DFT results

Crystal & Space group & Case & Theory & Remark & Result \\
\hline
Cu2MnO4Sn & C2/m & - & r²SCAN+U & - & average volume per atom 13.1 Å^3/atom \\
Al2CuN4P & Pc & (110) face & r2SCAN meta-GGA & may be polar & specific surface energy 2.15 J/m² \\
Hg3P2I2 & R-3m & - & r²SCAN+rVV10 & - & density 7.26 g/cc; energy relative to the most stable decomposition products 42 meV per atom; E_coh 1.91 eV atom⁻¹ \\
N3SiTa & Cc & - & r2SCAN meta-GGA & - & density 7.09 g/cc; energy relative to the most stable decomposition products 46 meV per atom; E_coh 6.63 eV atom⁻¹ \\
O6RuZr2 & P42/mnm & - & r2SCAN meta-GGA & - & theoretical band-gap energy 0.64 eV \\
Cu3O12Ta2Ti2 & C2/m & - & r²SCAN+U & - & average volume per atom 10.9 Å^3/atom \\
As3GeY2 & P-3m1 & - & r2SCAN meta-GGA & - & magnetic moment 0.00 μB per atom \\
Ba2O9Ti5 & P4/mmm & - & r2SCAN meta-GGA & - & density 5.55 g/cc; energy relative to the most stable decomposition products 41 meV per atom; E_coh 6.46 eV atom⁻¹; density of states at the Fermi energy 0.15 per eV per atom \\
LuTa7O19 & P-6c2 & - & GW (G0W0@r²SCAN) & - & theoretical band-gap energy 5.15 eV \\
AuBiKRb & Ama2 & - & r²SCAN+rVV10 & - & magnetic moment 0.00 μB per atom \\
TbCrMo5S8 & P1 & - & r2SCAN meta-GGA & - & shear elastic modulus 35 GPa; E-modulus 89 GPa \\
Co2InTi & P63/mmc & - & r2SCAN meta-GGA & - & largest atom-resolved magnetic moment 1.48 Bohr magnetons; magnetic polarization J 0.00 T; spin polarization ratio at the Fermi energy (absolute value) 0.00 % \\
O19Pr8Ru4 & P-4 & - & r2SCAN meta-GGA & 4f moments left out & magnetic moment 0.00 μB per atom \\
chalcopyrite lithium indium diselenide & - & - & G0W0@r²SCAN & - & theoretical Eg,dir − Eg (G0W0, no excitonic effects) 0.00 eV \\
B2Ti3 & Cmcm & - & r2SCAN meta-GGA & - & magnetic moment 0.00 μB per atom \\
L21 AsCo2Mn & - & - & r2SCAN meta-GGA & - & density 8.73 g/cc; energy relative to the most stable decomposition products 60 meV per atom; E_coh 4.06 eV atom⁻¹; density of states at the Fermi energy 0.28 per eV per atom \\
AlMn2Ti & Fm-3m & (100) face & r2SCAN meta-GGA & - & specific surface energy 1.77 J/m² \\
YTi4N5 & R-3m & - & r2SCAN meta-GGA & - & magnetic moment 0.00 μB per atom \\
CoO6SnW & Pbcn & - & r²SCAN+U+rVV10 & - & formation energy -1.94 eV atom⁻¹ \\
cobalt pyrovanadate & Fdd2 & - & r²SCAN+U & - & density 3.95 g/cc \\
Ca4O3 & R-3m & - & r2SCAN meta-GGA & - & average volume per atom 16.8 Å^3/atom \\
NbGa3B2 & C2 & - & r2SCAN meta-GGA & - & density 6.24 g/cc; energy relative to the most stable decomposition products 54 meV per atom; E_coh 4.88 eV atom⁻¹; density of states at the Fermi energy 0.22 per eV per atom \\
CrMgSi & P4/nmm & - & DFT (PBEsol) & - & average volume per atom 15.4 Å^3/atom \\
BiF2NOPo & Pmm2 & - & r2SCAN meta-GGA & - & theoretical band-gap energy 0.86 eV \\
B2Be2FKO6Sr & P63/m & - & HSE06 hybrid DFT & - & theoretical band-gap energy 6.74 eV \\
AgCCu & R3 & - & r2SCAN meta-GGA & - & formation energy 0.09 eV atom⁻¹ \\
AsSSn & P-3m1 & - & r²SCAN+rVV10 & - & density 5.11 g/cc; energy relative to the most stable decomposition products 230 meV per atom; E_coh 3.32 eV atom⁻¹; density of states at the Fermi energy 0.28 per eV per atom \\
zinc-blende Ge0.5Si0.5 & - & - & HSE06 hybrid DFT & - & magnetic moment 0.00 μB per atom \\
Mg5Si & R-3m & - & r2SCAN meta-GGA & - & magnetic moment 0.00 μB per atom \\
ordered Mg0.5Zn0.5Te & P-4m2 & light: 520, lifetime: 1, gap: G0W0, bands: semilocal & a photovoltaic cell's simulation (drift-diffusion, with G0W0's gap and AMSET on r²SCAN's bands) & - & optical-to-electrical conversion efficiency under 520 nm laser irradiation 0.00 % \\
NaFe4Sb12 & P2/m & - & r2SCAN meta-GGA & - & shear elastic modulus 17 GPa; E-modulus 46 GPa \\
Mo2O4Sr & Pmmn & - & r2SCAN meta-GGA & the magnetic order is undecided & magnetic moment 0.00 μB per atom \\